According to r2SCAN, orthorhombic Ce2Ru2Sn [Cmmm] has a unscreened plasma energy of free electrons of 2.95 eV, a least unscreened plasma energy over polarisations of 1.99 eV, a lowest plasmon of 13.87 eV, a sunlight absorbed by an opaque piece of 41 %, a daylight through a 10 nm film of 16 % and a width of hyperbolic range of 0.00 eV.
According to r2SCAN, monoclinic La8Ag2Al [C2/m] has a unscreened plasma energy of free electrons of 2.48 eV, a least unscreened plasma energy over polarisations of 2.26 eV, a lowest plasmon of 10.83 eV, a plasmonic quality −ε1/ε2 at 633 nm of 0.53, a sunlight absorbed by an opaque piece of 33 % and a daylight through a 10 nm film of 23 %.
According to r2SCAN, monoclinic La8CuAg2 [C2/m] has a unscreened plasma energy of free electrons of 2.38 eV, a least unscreened plasma energy over polarisations of 2.17 eV, a lowest plasmon of 10.93 eV, a plasmonic quality −ε1/ε2 at 633 nm of 0.63, a sunlight absorbed by an opaque piece of 32 % and a daylight through a 10 nm film of 24 %.
At the r2SCAN+rVV10 level, tetragonal InSn2Se3 [I4/mmm] shows a unscreened plasma energy of free electrons of 3.39 eV, a least unscreened plasma energy over polarisations of 2.57 eV, a lowest plasmon of 15.17 eV, a sunlight absorbed by an opaque piece of 46 %, a daylight through a 10 nm film of 17 % and a width of hyperbolic range of 0.02 eV.